First-principles data

AlO4W [C2/m], Au substituting for W (Au_W), 1 in 6
functional: BEEF-vdW
remark: doubtful: it includes the strain energy of another functional's geometry
energy of substitution: 6.9 eV

MgHgS2 [P1], Cd substituting for Mg (site 1 of 2), 1 in 8
functional: r2SCAN-L
remark: doubtful: it includes the strain energy of another functional's geometry
energy of substitution: 1.6 eV

NiPd2Sn4 [R-3m], Ga substituting for Sn (Ga_Sn) (7-fold site), 1 in 16
functional: PBEsol
energy of substitution: -0.2 eV

HgIn2Te2 [P-1], Cd substituting for In (Cd_In) (next to 2 Hg and 4 Te), 1 in 12
functional: PET-OMat-S (machine-learned potential)
energy of substitution: 0.0 eV

AlCaIr2Nb [I-4m2], Sn substituting for Al (Sn_Al), 1 in 5
functional: r2SCAN
energy of substitution: 1.0 eV

MoNi2Pt [Pnma], Au substituting for Pt (Au_Pt), 1 in 8
functional: vdW-DF2
remark: doubtful: it includes the strain energy of another functional's geometry
energy of substitution: 1.3 eV

GeHf2 [I4/mcm], Mg substituting for Hf (Mg_Hf), 1 in 16
functional: r2SCAN
energy of substitution: 1.8 eV

L12 Fe3Pt [Pm-3m], Pd substituting for Pt (Pd_Pt), 1 in 8
functional: MACE-MPA-0 (machine-learned potential)
energy of substitution: 0.6 eV

CuO2Sr [Cmcm], Zr substituting for Cu (Zr_Cu), 1 in 8
functional: PET-OMat-S (machine-learned potential)
energy of substitution: -5.3 eV

Co2FeGa [Fm-3m], Zr substituting for Ga (Zr_Ga), 1 in 8
functional: MACE-MPA-0 (machine-learned potential)
energy of substitution: 1.0 eV

HfZr5N6 [P-6m2], Pb substituting for Zr (site 1 of 3), 1 in 20
functional: r2SCAN
energy of substitution: 7.1 eV

Sn3As2Se6 [P-3], Pb substituting for Sn (6-fold site), 1 in 9
functional: r2SCAN+SOC
remark: doubtful: it includes the strain energy of another functional's geometry
energy of substitution: -0.4 eV

AsCo2PSr [I4mm], Ir substituting for Co (Ir_Co), 1 in 10
functional: LDA
remark: doubtful: it includes the strain energy of another functional's geometry
energy of substitution: 0.3 eV

PdAgF4 [C2/c], S substituting for F (2-fold site), 1 in 16
functional: PET-MAD-S 1.6 (machine-learned potential)
energy of substitution: 1.3 eV

La2Ni9Si [Cmmm], Y substituting for La (Y_La), 1 in 6
functional: PBEsol
energy of substitution: -0.4 eV

Al11Ti5 [P4mm], Pb substituting for Al (Pb_Al) (site 7 of 7), 1 in 22
functional: PBEsol
energy of substitution: 1.5 eV